crystal	symmetry	case	functional	remark	result
monoclinic hafnium oxide	-	pair made of N substituting for O and N substituting for O (NO–NO), on the O site with 3 Hf neighbours at a mean 2.08 Å and the O site with 3 Hf neighbours at a mean 2.08 Å, net spin 2 μB at charge +2 and 1 μB at charge +1	DD-r2SCAN	the spin is unsure; the host also self-traps holes; such values missed their lab check	vertical emission energy if radiative (hole capture at charge +1) 1.67 eV; vertical photoionization energy (hole release from charge +2) 4.29 eV
α-cristobalite SiO2(101) with 4.9 single silanols per nm²	-	band of the Hf-N stretch of N bonded to two C and Hf (mixed with the rock of CH3 bonded to N; symmetric N-C stretch of CH3 bonded to N; one mode per cell) at the reacting site after the step O-Hf(C5H5)(NMe2)2* → O-HfH(C5H5)(NMe2)* + MeN=CH2 (earlier: HfCp(NMe2)3 binds at O-H and loses NMe2 as HNMe2), 1.6 nm² cell	rev-vdW-DF2	not checked against measurements; the product may have lower forms	infrared intensity (per cell, field normal to the surface) 2.2 km/mol
zinc-blende gallium arsenide	No. 216	Au substituting for Ga (AuGa), charge +1, spin 3/2, about C3v symmetry, nucleus: Ga with 4 As at 2.45 to 2.47 Å, 4.04 Å from the atom with the most spin, mean of 3 alike	HSE06 hybrid DFT	the ground state is unsure; the isotropic part lacks core polarization	isotropic ⁶⁹Ga hyperfine coupling a -9.38 MHz; axial ⁶⁹Ga hyperfine coupling b (A∥ = a + 2b) 1.95 MHz
ordered GeSe₀.₂₅S₀.₇₅	No. 2	Nb substituting for Ge (NbGe), an ordered alloy, on the 2i site with 3 S neighbours at a mean 2.44 Å	r2SCAN+rVV10	-	distance from the Nb atom to its nearest neighbour, S (charge +2) 2.48 Å; displacement of the Nb atom from the lattice site (charge +2) 0.45 Å; distance from the Nb atom to its nearest neighbour, S (charge +1) 2.50 Å; displacement of the Nb atom from the lattice site (charge +1) 0.54 Å; distance from the Nb atom to its nearest neighbour, S (charge 0) 2.53 Å; displacement of the Nb atom from the lattice site (charge 0) 0.78 Å
subsurface H_i at the Si/Ti-terminated C54-TiSi₂(131) surface	-	axes a < b < c, 1.4 H atoms/nm², most stable site up to 2.15 Å deep	RPBE on rescaled rev-vdW-DF2 geometries	the same calculation in rev-vdW-DF2 missed its lab check on pure metals	absorption energy (H taken from gaseous ½ H2, negative if exothermic) 0.57 eV; energy relative to H on the surface 0.70 eV
4H-silicon carbide	-	Tc substituting for Si (TcSi), 4H polytype, charge +1, spin 1, on the quasi-cubic site of Si, about C3v symmetry, nucleus: C with 3 Si at 1.89 to 1.91 Å and 1 Tc at 1.97 Å, 1.97 Å from the atom with the most spin, mean of 3 alike	PBEsol on HSE06 geometries	-	isotropic ¹³C hyperfine coupling a -8.70 MHz; axial ¹³C hyperfine coupling b (A∥ = a + 2b) -0.92 MHz; net spin on the atom (in its Voronoi cell) 0.052 electrons
tetragonal Hf₀.₅Zr₀.₅O₂:Ba,Ta (P42/nmc, 3.12% Ba and 6.25% Ta relative to all cations)	-	stress-free, one quasi-random Zr15Hf14Ta2BaO64 cell	DFT-LDA	the same calculation in r2SCAN+rVV10 missed its lab check; the tetragonal cell is distorted, and is tetragonal only on average	energy relative to the polar Pca21 phase 25.9 meV per formula unit
hydroxylated hexagonal La₂O₃(0001) at a coverage of 10.0 OH per nm²	-	band of the O-H stretch of hydrogen-bonded OH bonded to Hf and two La (one mode per cell) at the reacting site before the step O-H* + O-HfCl3* → (O)2HfCl2* + HCl (earlier: HfCl4 binds at O-H and loses Cl as HCl), 1.2 nm² cell	DFT (PBEsol)	not checked against measurements; one of several forms of this termination; rough, from few k-points	infrared intensity (per cell, summed over both in-plane directions) 2300 km/mol
initially bare Au(100), after adsorbing 5.9 Cl per nm²	-	1.34 nm² cell	r2SCAN+rVV10	this method missed its lab check on level shifts	work function 6.32 eV; change in work function from the unmodified surface 1.19 eV
H-covered Si(001)-2×1	-	reaction GeH3SiH3(g) + H* → GeH3* + SiH4(g) (exchange with a surface group; the molecule's Ge atom gives one of its own H atoms to the leaving group, and takes the surface's) at a surface Ge atom next to Si, 2.36 nm² cell	HSE06-D3(BJ)//r2SCAN+rVV10 with a ωB97M-V cluster correction	not checked against measurements	activation barrier (from the adsorbed state) 1.62 eV; transition-state energy (relative to the separated reactants) 1.12 eV; reverse barrier (from the adsorbed products) 1.92 eV; overall barrier (largest rise from any state to a later one, desorption included) 1.62 eV
reaction Al(CH3CH(CH2)CH3)3* → Al(CH3CH(CH2)CH3)2* + CH3CH(CH2)CH3* on Al-terminated θ-CuAl2(001) precovered with 1.6 Me-amd per nm²	-	1.83 nm² cell, Me-amd: N,N'-dimethylacetamidinate	rev-vdW-DF2	this method missed its lab check on clean surfaces' barriers	activation barrier from the adsorbed reactant 0.23 eV; energy of the transition state relative to the gas-phase reactant -1.24 eV
nickel monosilicide (NiSi)	No. 62	I trapped at a vacancy of Si, I next to 6 Ni and 3 Si	r2SCAN+rVV10 on rescaled r2SCAN geometries	not checked against measurements; the lowest interstitial has a host atom off its site, which may take a high barrier to reach; the small cell strains the interstitial, raising its energy	binding energy of interstitial I to the vacancy (positive if they attract, without zero-point energy) 4.55 eV; binding energy of interstitial I to the vacancy (positive if they attract, with zero-point energy from r2SCAN) 4.55 eV